{"formula": "c-silicon", "case": "defect pair of a substitutional As atom and a substitutional S atom, net charge 0, Cs with pseudo-C3v symmetry", "xc": "RPBE at r2SCAN's lattice", "mean distance from S to 3 Si neighbours (for the defect's S, 64-site cell, one k-point) [Å]": 2.302}